First-principles data

## ZnMoO4 (space group P2/c), substitutional Mg impurity at the Mo site (Mg_Mo), 1 in 4
rVV10 results
cell spin magnetic moment: 4 μ_B
maximum local spin moment: 0.678 μ_B

## BaMn2Ge2 (space group I4/mmm), (100) surface, 6.0 Å film
GGA-PBEsol results
specific surface energy: 1.15 J/m2

## Sc5NiAg4, (110)-oriented film, about 9 Å thick (on the ordered crystal's own axes), with Cu for the outermost Ag
BEEF-vdW results
vacuum work function: 3.49 eV

## Cd4Hg2SeSTe4 (space group C222)
LDA results
K0: 54 GPa

## Sc6ZnTe2 (space group P-62m), (10-10) surface, 13.3 Å film
LDA results
DOS within ~0.2 eV of EF: 1.405 states/eV per atom

## NbOBrI2 (space group C2/m), Mo substituting for Nb, 1 in 6
CAM-B3LYP results
remark: doubtful: the result may have an error that comes from the set-up or the analysis
maximum local spin moment: 0.567 μ_B

## Y2CN2O2 (space group P-3m1), (11-20) surface, 7.4 Å film
optB86b-vdW results
valence band maximum below the vacuum level: 4.85 eV

## HgZn3SSe3 (space group Cm)
HSE results
smallest interatomic separation: 2.356 Å

## Ge8SSe2Te5 (space group Pm), neutral S-on-Se antisite (6-fold site), 32-atom cell
HSE results
computed largest Eg near the Fermi energy: 0.664 eV
computed energy of the lowest unoccupied state relative to the highest occupied state: 0.664 eV

## TiNi4Au (space group F-43m), neutral missing Ni atom (V_Ni), 24-atom cell, from the pure elements
GGA-PBEsol results
formation enthalpy: 1.47 eV

## TaW3S8 (space group Imm2), neutral missing W atom (V_W) (site 2 of 2), 24-atom cell
r²SCAN+D3(BJ) results
average outward breathing displacement of the defect's nearest neighbours: 0.056 Å
largest displacement magnitude among host-lattice atoms: 0.127 Å

## Ru3NiAl4 (space group I4/mmm), Mn substituting for Ni, 1 in 4
PET-OMat-S (machine-learned potential) results
energy of substitution: 0.67 eV